Computed values

harmonic transition-state theory on rev-vdW-DF2 gives HCOOH* → HCOO* + H* on Ru(0001) precovered with 2.9 PF₃/nm² (1.02 nm² cell) (remark: this method missed its lab check on clean surfaces' barriers; any barrier to entering the layer is left out) a base-10 logarithm of the reaction probability per incident gas molecule at 300 °C, if not blocked by the layer of 0.0.

r2SCAN predicts that substitutional nitrogen on the oxygen site adjacent to antisite zinc on the gallium sublattice in indium gallium zinc oxide (P2/m, No. 10) (with its cations ordered, on the O site with 1 Ga + 3 In neighbours at a mean 2.15 Å, net spin 1 μB at charge +3 and 2 μB at charge +2, in a metastable form at charge +2) (remark: it has rearranged away from the named sites; an unsure charge correction; from an extrapolated curve; such barriers missed their lab check, and real ones can be far lower) has an electron capture barrier Eb (classical, CCD, initial charge state q = +3) of 0.18 eV, a Marcus barrier for electron capture in charge state +3 of 0.19 eV and a Marcus hole-capture barrier, q = +2 of 0.26 eV.

rev-vdW-DF2 predicts that an ordered monolayer of the carboxylic acid C5H10O2 (R-COOH → RCOO* + ½ H2, R = butyl) on bare Al(111) (4.84 molecules per nm², 1 per cell) (remark: this kind of calculation missed its lab check; such tilts were far too large) has a chain tilt with respect to the substrate normal of 37 deg.

r2SCAN+rVV10//rev-vdW-DF2 gives dmap adsorbed on Al/Ni-terminated NiAl(110) precovered with 2.4 dmap per nm² (1.64 nm² cell, dmap: 1-dimethylamino-2-propoxide) (remark: the same calculation in rev-vdW-DF2 missed its lab check on clean surfaces; the layer rearranges into a higher form than its reference, and a lower one may exist; the layer has a lower arrangement that the search missed) a formation energy ΔEf with respect to gaseous CH₄, H₂O, NH₃ and H₂ of 4.71 eV.